Computed values

With r2SCAN+rVV10, we obtain for Ca-doped zincblende AlN (6.25% cation substitution) with charge-compensating vacancies on 2.08% of the N sites (fully relaxed, single Al45Ca3N47 SQS) (remark: not checked against measurements) a lattice constant a of 4.415 Å. With optB88-vdW//rev-vdW-DF2, we obtain for SiHCl3 adsorbed on Si-terminated MnP-type RhSi(011) (axes b < a < c) precovered with 7.6 Cl per nm² (1.58 nm² cell) (remark: the same calculation in rev-vdW-DF2 missed its lab check on clean surfaces; it binds differently on the clean surface) a change in adsorption energy from the clean surface (positive if weaker) of 0.12 eV. Calculations on vanadium interstitial migration in niobium nitride Nb2N (P-31m) with PBEsol on r2SCAN geometries (remark: not checked against measurements) yield a migration barrier (within the (001) plane) of 0.41 eV, a upper bound on the migration barrier (in all three dimensions) of 0.65 eV, a solution energy at the highest saddle (against bulk V) of 6.15 eV, an energy of the true interstitial above the lowest form, where it takes a host atom's site of 0.00 eV and a migration barrier as a true interstitial, never resting on a host atom's site of 0.41 eV. With optB86b-vdW on r2SCAN geometries, we obtain for Ni dissolved in tantalum nitride TaN (P-62m) (chemical potentials bounded by the elemental phases or spontaneous vacancy formation, competing compounds not considered) (remark: the same calculation in r2SCAN missed its lab check; may not be converged with the cell's size; this route is in doubt) an equilibrium activation energy of diffusion by Ta vacancies, from its most stable site (Ta-rich) of 6.18 eV and an equilibrium activation energy of diffusion by Ta vacancies, from its most stable site (N-rich) of 3.49 eV. With DFT (r2SCAN), we obtain for an O atom (bonded to 3 In and 1 Zn at 2.02 to 2.43 Å) in amorphous InZnO_x (In/Zn = 2/1) (defect-free, melt-quenched sample 4) (remark: such values missed their lab check; a learned potential made the glass) a quadrupole coupling C_Q of ¹⁷O of 1.86 MHz and a field-gradient asymmetry η of 0.85. Calculations on the Hf–Hf complex (Hf_Al–Hf_Al) in theta-Al2O3 (charge +1, spin 1/2, on the Al site with 6 O at a mean 1.93 Å and the Al site with 6 O at a mean 1.93 Å, about Cs symmetry, nucleus: Al with 6 O at 1.84 to 2.01 Å, 3.01 Å from the atom with the most spin, mean of 2 alike) with DD-PBE0 on HSE06 geometries (remark: the isotropic part lacks core polarization) yield an isotropic ²⁷Al hyperfine coupling a of 12.0 MHz and an axial ²⁷Al hyperfine coupling b (A∥ = a + 2b) of 0.52 MHz. With DD-r2SCAN, we obtain for Cu on Zn's site next to a vacancy of O in wurtzite ZnO (P63mc) (net spin 1 μB at charge +2 and 0 μB at charge +1) (remark: from an extrapolated curve; such barriers missed their lab check, and real ones can be far lower) a classical capture barrier from the configuration-coordinate curves (hole capture at charge +1) of 0.44 eV. With HSE06 on r2SCAN+rVV10 geometries, we obtain for wurtzite AlN:Mg,Hf (25 cation% Mg, 25 cation% Hf, dopants filling adjacent basal cation planes sequentially) (unstressed, Al24Mg12Hf12N48 simulation cell, polarization switching of 48 f.u. along the lowest unconstrained path identified) (remark: not checked against measurements; its saddle is one of uniform reversal) a switching barrier of 44.4 meV per formula unit. Calculations on interstitial hydrogen in amorphous indium tin zinc oxide (In:Sn:Zn = 1:1:1) (simulation cell of 150 atoms, sample ID 4, Fermi level at the conduction band bottom, energies vs. ½H2) with hybrid DFT (HSE06) (remark: a learned potential made the glass; not checked against measurements) yield a formation energy at the most stable site (charge +1) of -1.47 eV, a formation energy at the most stable site (charge -1, counting only the hydride at -1) of 1.14 eV and a formation energy at the most stable site (charge -1, as a hydroxyl beside two trapped electrons) of 0.15 eV. Calculations on a surface Hf atom (bonded to 3 O and 4 F, and to F of the adsorbate; 2.2 Å below the adsorbate-free surface's top heavy atom) beside intact adsorbed SiF4 on F-terminated m-HfO2(-111) (18.3 F nm⁻²) (at a coverage of 0.76/nm²) with PBEsol ΔSCF on r2SCAN+rVV10 geometries (remark: its lab check passed, but had no case like this; the surface is metastable, as it has a lower form; its calibration, in a metal, may not carry over; less sure for a transition metal in a compound) yield a core-level Hf 4f7/2 binding energy (from the vacuum level of the adsorbate-free surface, calibrated to one measured line) of 24.35 eV. With HSE06 ΔSCF on r2SCAN+rVV10 geometries, we obtain for an O atom (in C6H17HfN2O; bonded to H and Hf, and to Zr of the surface) of the adsorbed product of the step O-Hf(NEtMe)3* + H2O → O-Hf(NEtMe)2(OH)* + HNEtMe (earlier: Hf(NEtMe)4 binds at O-H and loses NEtMe as HNEtMe) on hydroxylated (001) face of monoclinic-phase ZrO2 bearing 7.5 bridging OH groups per square nanometer (at a coverage of 0.93/nm²) (remark: its lab check passed, but had no case like this; the product may have lower forms) a core-level O 1s binding energy (from the vacuum level of the adsorbate-free surface, calibrated to one measured line) of 536.73 eV and a core-level O 1s binding-energy shift (relative to the substrate's own line) of 1.68 eV. With HSE06 on r2SCAN geometries, we obtain for an O atom (bonded to 3 In and 1 Zn at 2.15 to 2.22 Å) in amorphous InZnO_x (In/Zn = 5/1) (defect-free, melt-quenched sample 6) (remark: such values missed their lab check; a learned potential made the glass) a quadrupole coupling C_Q of ¹⁷O of 1.04 MHz. With RPBE ΔSCF on r2SCAN+rVV10 geometries, we obtain for an I atom (in I3Ti; bonded to Ti, and to 3 Rh of the surface; one of 2 alike) of reacted TiI4 (split into I3Ti (on Rh) and I (on Rh)) on pristine rhodium (111) substrate (at a coverage of 1.01/nm²) (remark: not checked against measurements; other products may be lower) a core-level I 3d5/2 binding-energy shift (relative to I bonded to Ti in gaseous titanium tetraiodide, after adding the adsorbate-free surface's work function) of -1.24 eV. With RPBE on r2SCAN geometries, we obtain for Si replacing Hf (Si_Hf) in hafnium boride HfB2 (P6/mmm) (chemical potentials bounded by the elemental phases or spontaneous vacancy formation, competing compounds not considered) (remark: not checked against measurements; may not be converged with the cell's size) a solution energy (Hf-rich, Si from bulk Si) of 5.91 eV and a solution energy (B-rich, Si from bulk Si) of 2.98 eV. Calculations on tetragonal (P42/nmc) HfO2 with Sr on 6.25% of the cation sites and compensating vacancies on 3.12% of the O sites (clamped to the polar phase's (111) plane at +2% biaxial strain, in its own lowest orientation, one quasi-random Hf30Sr2O62 cell) with HSE06 on r2SCAN+rVV10 geometries (remark: not checked against measurements; the polar phase is strongly distorted; the tetragonal cell is distorted, and is tetragonal only on average) yield a highest filled level relative to the polar Pca21 film's (aligned at the anions) of 0.00 eV and a lowest empty level relative to the polar Pca21 film's (aligned at the anions) of 0.32 eV. Calculations on the reaction B-N + HBr → B-Br + H-N of one molecule with one B-N bond in sp²-hybridized amorphous BN (reacting bond 1.48 Å, picked for a low product, attacked B CN(N) = 3, leaving N CN(B) = 3, angles to the bond 102°/143°, in the product) with r2SCAN+rVV10 (remark: the glass is a bond-switching model; other bonds change too; the molecule splits at another bond first) yield a distance from the attacked B to the leaving N of 3.38 Å, a distance from the attacked B to the molecule's Br of 1.94 Å, a distance from the molecule's Br to the transferred H of 3.65 Å and a distance from the leaving N to the transferred H of 1.01 Å. With r2SCAN ΔSCF on HSE06 geometries, we obtain for a Ga atom (bonded to 4 N at 1.92 to 1.97 Å; 3.7 Å from the defect's centre; 4.1 Å into the Al0.25Ga0.75N from the interface at the N face (000-1) of Al0.25Ga0.75N) at interstitial H (charge -1; 4.8 Å into the Al0.25Ga0.75N from the interface at the N face (000-1) of Al0.25Ga0.75N) in a stack of Al0.25Ga0.75N(0001) with an overlayer of Al2O3 (remark: atoms' shifts narrowly missed their lab check; one small model of the interface; the glass has partly ordered) a core-level Ga 2p binding-energy shift (relative to the same atom without the defect) of -0.45 eV. Calculations on the reaction N2H4(g) → N2H3* + H* (dissociative adsorption; N2H3 goes to the Al adatom and H to the N rest atom) at an adatom and the nearest rest atom (bare Al and bare N) on Al-adatom-stabilized clean AlN(000-1)-(2×2) surface (1.00 nm² slab cell) with rev-vdW-DF2//r2SCAN+rVV10 (remark: not checked against measurements) yield an adsorption energy before reaction (negative if bound) of -2.02 eV and a reaction energy (from the separated reactants to the product) of -2.93 eV. Calculations on the F–vacancy complex (F_O–V_O) in alpha-quartz GeO2 (P3_121) (charge state -1) with DFT (r2SCAN) (remark: the vacancy's electrons may be shared out unevenly) yield a Bader charge of Ge (mean over 2 atoms 2.1 Å from the defect's centre) of 2.04 e, a Bader charge of O (mean over 2 atoms 2.6 Å from the defect's centre) of -1.25 e, a Bader charge of O (mean over 2 atoms 2.8 Å from the defect's centre) of -1.26 e, a Bader charge of Ge (mean over 2 atoms 2.8 Å from the defect's centre) of 1.85 e, a Bader charge of O (mean over 2 atoms 3.1 Å from the defect's centre) of -1.26 e and a Bader charge of O (mean over 2 atoms 3.9 Å from the defect's centre) of -1.27 e. Calculations on randomly distributed substitutional Ta on Sc sites in Al-Sc compound Al3Sc (Pm-3m) (mean over directions with stationary atoms, defect-to-lattice-site ratio 2.9:100, or 12% of the scandium positions) with PBEsol + Kubo-Greenwood (remark: the extrapolation to zero broadening is over 20% unsure) yield a residual resistivity of 13.8 μΩ cm and a residual resistivity per defect concentration of 4.8 μΩ cm per % of sites. With HSE06-D3(BJ)//r2SCAN+rVV10 with a CCSD(T) cluster correction, we obtain for the etch step (*O)3Si(OCH3) + HF(g) + NH3(g) → (*O)2SiF(OCH3) + *OH + NH3(g) (HF breaking the Si-O back bond, with NH3 as the proton's relay) on α-cristobalite SiO2(101) surface with 4.9 OCH3 groups per nm² (periodic slab with a lateral area of 1.63 nm²) (remark: not checked against measurements) a co-adsorption energy of both molecules before reaction (negative if bound) of -0.93 eV, a reaction energy (from the separated reactants to the separated products) of 0.51 eV and a reaction energy (from the separated reactants to the adsorbed products, before desorption) of 0.03 eV. With DFT (r2SCAN), we obtain for an In atom (bonded to 6 O at 2.10 to 2.61 Å) in amorphous indium gallium zinc oxide with an atomic ratio of In:Ga:Zn = 2:3:1 (defect-free, melt-quenched sample 7) (remark: such values missed their lab check, which had only other elements; a learned potential made the glass) a quadrupole coupling C_Q of ¹¹⁵In of 157 MHz and a field-gradient asymmetry η of 0.60. With a collision-limit estimate on PBE0-D3(BJ), we obtain for the gas-phase reaction Nb(SiH3)F4 → NbF4 + SiH3 (remark: not checked against measurements) a log10 of an upper bound on the high-pressure rate constant in s⁻¹ (200 °C) of -0.7, a log10 of an upper bound on the high-pressure rate constant in s⁻¹ (300 °C) of 2.6 and a log10 of an upper bound on the high-pressure rate constant in s⁻¹ (400 °C) of 4.8. With ωB97M-V/SMD//B3LYP-D4, we obtain for TS1 for Sc-O cleavage of ScCl2(H2O)-OSc(OH)2(H2O) (Sc2O3 cluster model) by HF + H3O⁺ in aqueous solution (3 further explicit waters, etchant at 1 mol/L, its parts already together, a path on which the metal first binds the new group; at this point: Sc-F forms) a Sc-O Wiberg bond order (bond to the leaving group) of 0.46, an intrinsic atomic orbital charge on the central Sc of 1.20 e, an intrinsic atomic orbital charge on the leaving O of -0.81 e and a Sc-F Wiberg bond order (forming bond) of 0.12. Calculations on Ag on Hf's site in HfZrO4 (Pc) (polar orthorhombic phase, Hf and Zr in alternate (001) planes, charge -2, spin 1/2, about C1 symmetry, nucleus: Zr with 7 O at 2.05 to 2.24 Å, 3.44 Å from the atom with the most spin) with PBEsol on HSE06 geometries (remark: hardly checked against measurements for such a metal; the isotropic part is numerically unsure by about 3 MHz; the isotropic part lacks core polarization) yield an isotropic ⁹¹Zr hyperfine coupling a of 3.28 MHz. Calculations on the gas-phase dissociative electron attachment e⁻ + Zr(OMe)4(NCMe) → Zr(OMe)3(NCMe)⁻ + OCH3 (NCMe: acetonitrile) with PBE0-D3(BJ)//ωB97X-D3(BJ) (remark: not checked against measurements) yield a thermochemical threshold energy at 0 K of 2.41 eV. Calculations on Sr replacing Ga (Sr_Ga) in β-Ga2O3 (C2/m) (direction-averaged, octahedral Ga position, defect charge -1, carrier scattering of phonons omitted) with PBEsol (partly with r2SCAN force constants) + T-matrix and Boltzmann transport (remark: the same calculation in r2SCAN missed its lab check on dopants that give free carriers; the defect's scattering is probably a little low) yield a threshold defect concentration (lowering the lattice thermal conductivity at 300 K by 10%) of 2.5e+19 cm⁻³ and a threshold defect concentration (lowering the lattice thermal conductivity at 300 K by 50%) of 5.1e+20 cm⁻³. Calculations on t-phase HfO2 (P42/nmc) with 6.25% K (cation-site basis) and 4.69% compensating O vacancies (O-site basis) (fully relaxed, single Hf30K2O61 SQS) with hybrid DFT (HSE06) (remark: the same calculation in r2SCAN+rVV10 missed its lab check; the tetragonal cell is distorted, and is tetragonal only on average; the cell is held, and may deform if free) yield a mean static permittivity (at fixed strain) of 33.6, a lowest principal static permittivity (at fixed strain) of 22.5, a middle principal static permittivity (at fixed strain) of 25.4 and a highest principal static permittivity (at fixed strain) of 52.8. With r2SCAN+rVV10, we obtain for a 5-atom In nanocluster on a single-layer 1T-HfS2 nanosheet (lowest-energy 2D structure, lying flat) a shortest In-In distance within the cluster of 3.65 Å, a shortest distance to a surface S atom of 2.79 Å, a net Bader charge on the cluster of 3.07 e, a net Hirshfeld spin moment on the cluster of 0.0 μB and an adhesion energy against the free cluster frozen in this shape (positive if bound) of 6.81 eV. With r2SCAN on HSE06 geometries, we obtain for the Sc–vacancy complex (Sc_Mg–V_O) in rock-salt MgO (charge 0, spin 1/2, about C2v symmetry, nucleus: O with 6 Mg at 2.09 to 2.13 Å, 3.61 Å from the atom with the most spin, mean of 4 alike) a quadrupole coupling eQVzz/h of ¹⁷O of -0.09 MHz and a net spin on the atom (in its Voronoi cell) of 0.010 electrons. Calculations on the Al–N complex (Al_Ga–N_i) in alpha-GaN (charge +3, C3v symmetry, atom: the defect's N, with 1 N and 1 Al as neighbours) with DFT (r2SCAN) yield a single-atom (Einstein) wavenumber (stiffest axis, with all other atoms held) of 1553 cm-1, a single-atom (Einstein) wavenumber (middle axis, with all other atoms held) of 343 cm-1 and a single-atom (Einstein) wavenumber (softest axis, with all other atoms held) of 341 cm-1. Calculations on the reaction InCl(g) → InCl* (adsorption of a growth species) on clean InP(110) (1.47 nm² cell) with rev-vdW-DF2//r2SCAN+rVV10 (remark: not checked against measurements) yield an adsorption energy (negative if bound) of -1.42 eV.